First-principles data

According to HSE06, Ag substituting for Pt in ThPt4Ge12 (Im-3) (1 in 8) has an electronic density of states near the Fermi level (within about 0.4 eV) of 0.342 states/eV per atom.
At the v2-sregTM level, a neutral vacancy on the palladium sublattice (VPd) in BaCa3Pd (Pm-3m, No. 221) (cell size N_atoms = 40) shows an electronic density of states near the Fermi level (within about 0.4 eV) of 0.942 states/eV per atom.